Crystal & Case & Method & Remark & Lower limit of the common logarithm of the Mo(110)-to-SiO$_2$ uptake-rate ratio at 150 °C & Lower limit of the common logarithm of the Mo(110)-to-SiO$_2$ uptake-rate ratio at 250 °C & Upper end of the range of log10(rate on Mo(110) / rate on SiO$_2$) for uptake at 150 °C & Upper end of the range of log10(rate on Mo(110) / rate on SiO$_2$) for uptake at 250 °C \\
\hline
bare Mo(110) as against amorphous SiO$_2$ with 4.1 × 10¹⁴ OH/cm² & initial uptake of bis(cyclopentadienyl)dihydridomolybdenum after the inhibitor aniline (100 Pa; a full layer wherever it stays), p$_{precursor}$ = 10 Pa & transition-state theory on optB88-vdW//r²SCAN+rVV10 (no better than guessing on published processes) & r2SCAN+rVV10 missed its lab check on sticking probabilities; first steps on ideal surfaces, not a film's selectivity; one patch of a glass that a learned potential made; the limits are for a further step that takes 1 s or no time; the slab has a lower form; this approach missed its lab check on selectivity; uptake on Mo(110) is rough; uptake on SiO2 may be too high & -21.1 & -16.9 & -18.2 & -14.9 \\